Simulation summary

r2SCAN ΔSCF predicts that Zr on Ga's site in zinc-blende GaAs (F-43m) (charge +1, atom: As with 3 Ga at 2.48 Å and 1 Zr at 2.60 Å, 2.6 Å from the defect) (remark: such values missed their lab check; one k-point can split like atoms by about 0.3 eV) has an As 3d XPS chemical shift relative to the defect-free host of 0.09 eV, an As 3d initial-state CLS vs. defect-free bulk of 0.05 eV and a final-state contribution to the As 3d core-level shift relative to the perfect crystal of 0.04 eV.